First-principles data

A substitutional rhodium impurity at the lanthanum site (Rh_{La}) in rhombohedral lanthanum aluminum oxide (R-3c) was studied in r²SCAN (remark: the spin is unsure), where its unpaired electron number in the q = +2 state equals 2, its unpaired electron number in the q = 0 state equals 0.0, its unpaired electron number in the q = -1 state equals 1, its unpaired electron number in the q = -2 state equals 2, its unpaired electron number in the q = -3 state equals 1 and its μ_Rh in the PAW sphere at defect charge state q = +2 equals 0.76 μ_B. Within RPBE on rescaled r²SCAN geometries, cleavage through a sheet of C on N sites in the (10-10) plane of TaN (tantalum mononitride) (P-6m2) (WC-type structure, 2.95 C per nm² or 1 per 4 primitive cells of the plane, neutral cell, cut between atomic planes 1.70 Å apart, with N outermost on one side and Ta on the other) (remark: not checked against measurements; may be of another magnetic state; the guest affects this cut only indirectly) is found to have a change in rigid work of separation per C atom relative to the pure crystal of -0.55 eV, a σ_max of the rigid traction–separation curve (estimated at the r²SCAN peak position) of 50.0 GPa and a relative shift of the maximum traction from the pure-crystal value, estimated at the opening of maximum traction in r2SCAN of -9.7 %. Within r²SCAN ΔSCF, the antimony-fluorine pair (Sb_{Ge}–F_{i}) in alpha-germanium (at the measured lattice, charge 0, atom: Sb with 1 F at 2.31 Å and 4 Ge at 2.62 to 2.63 Å, part of the defect) (remark: such values missed their lab check, which had only other elements; one k-point can split like atoms by about 0.3 eV) is found to have a Sb 3d core-level binding energy shift relative to substitutional Sb on the Ge site in charge state +1 of -0.28 eV, an initial-state component of the Sb 3d XPS chemical shift, referenced to antimony substituting for germanium in the +1 charge state of -0.31 eV and a final-state relaxation contribution to the Sb 3d BE shift (reference: Sb on the Ge sublattice at charge +1) of 0.03 eV. The etch step (*F)(*P)(*PF)2InF2 → the surface without it + InF3(g) (InF3 leaving; once the site has reacted with 3 F2) on pristine InP(110) surface (1.47 nm² cell) was studied in r²SCAN+rVV10 (remark: it's only for a move to another site; the saddle may be that of another motion), where its change in zero-point energy from initial state to transition state equals -0.01 eV. Ti on Mg's site next to interstitial H in MgO (Fm-3m) (charge +1, C3v symmetry, local vibrational mode: the highest of 2, mainly a stretch of Ti-H) was studied in RPBE at r²SCAN's lattice, where its harmonic vibrational wavenumber equals 2079 1/cm. Within r²SCAN+rVV10//rev-vdW-DF2, adsorbed CH3CH(CH3)OH on Me-amd-precovered (3.1 nm⁻²) Ru(0001) (1.59 nm² cell, Me-amd: N,N'-dimethylacetamidinate) (remark: the same calculation in rev-vdW-DF2 missed its lab check on clean surfaces) is found to have an adsorption energy ΔE_ads (exothermic negative) of -0.47 eV. the reaction Ru(Me-amd)2(CO)2* → Ru(CH3NC(CH3)NCH2)(Me-amd)(CO)2* + H* on Ru/Si-terminated CsCl-type RuSi(110) (Me-amd: N,N'-dimethylacetamidinate) was studied in rev-vdW-DF2 (remark: the barrier may be too low, as DFT didn't follow the whole path), where its stretched C-H bond length in the TS geometry (bond breaking) equals 1.75 Å, its ν_imag of the transition state (magnitude, slab frozen) equals 619 1/cm, its transition-state net Bader charge of the adsorbate equals -0.91 e and its ΔZPE‡ (forward) equals -0.21 eV. The ligand transfer F* + Hhfac → hfac* + HF, which hands hfac to a top Zr atom (originally bonded to 6 F) on β-ZrF4(-111) (1.80 nm² cell) was studied in RPBE//r²SCAN+rVV10 (remark: r2SCAN+rVV10 missed its lab check on barriers; the barrier may be largely the molecule's release from another site), where its intrinsic barrier from the adsorbed state equals 0.88 eV, its E_TS relative to the separated reactants equals 1.18 eV, its energy barrier of the back reaction from the adsorbed products equals 0.07 eV and its overall barrier including desorption (largest rise from any state to a later one) equals 1.18 eV.